uncovered (111) face of copper, surface Cu atom (bonded to 9 Cu, and to C of the adsorbate; 0.1 Å above the adsorbate-free surface's top heavy atom; one of 3 alike) beside intact adsorbed CH3, adsorption density 1.14 nm⁻²
functional: r2SCAN+rVV10
shortest Cu-Cu bond distance: 2.49 Å
maximum Cu–Cu bond length: 2.55 Å
d(Cu–C_ads): 2.20 Å